O_i point defect near the interface of a-HfO$_{2}$ on a-SiO$_{2}$, 2.2 Å into the amorphous SiO2 from interface 2, bonded to 1 O + 1 Si at charge 0, bonded to 1 Hf + 1 Si at charge -2 | HISS (remark: one site in one model; shallow levels aren't counted; includes a wider rearrangement of the stack) | stable charge state at the VBM of amorphous HfO$_{2}$ 0.00 e | stable charge state with the Fermi level at the conduction band minimum of a-HfO$_{2}$ -2 e